DFT results

rhombohedral Mg2NCl [No. 166] by r2SCAN+rVV10 → bulk modulus B 91 GPa
rhombohedral Sc2BiS [No. 166] by r²SCAN → bulk modulus B 80 GPa
InBF4 [Pnma] by r²SCAN → bulk modulus B 19 GPa
Hg2Ru2O7 pyrochlore by r2SCAN+rVV10 → bulk modulus B 188 GPa